First-principles data

inverse spinel SnZn2O4 (P4122, no. 91), As_{Sn} center | DFT (r2SCAN) | d_min(As–O), q = +1: 1.83 Å | As dopant offset from the lattice site at q = +1: 0.04 Å
YAG (Al5Y3O12) (Ia-3d, no. 230), As_{Y} center | DD-RSH-CAM | d_min(As–O), q = -2: 2.10 Å | As dopant offset from the lattice site at q = -2: 0.93 Å
Aurivillius-phase Ta2Bi2SrO9 (Cmc21, no. 36), As_{O} center, 8b site, CN = 1 (Ta), d_avg = 1.89 Å | DD-RSH-CAM (remark: this charge state isn't settled) | d_min(As–O), q = +7: 1.66 Å | As dopant offset from the lattice site at q = +7: 1.74 Å | d_min(As–Ta), q = -1: 2.52 Å | As dopant offset from the lattice site at q = -1: 0.80 Å
cubic Sc2O3 (Ia-3), As on O's site | DD-RSH-CAM | d_min(As–O), q = +7: 1.78 Å | As dopant offset from the lattice site at q = +7: 1.85 Å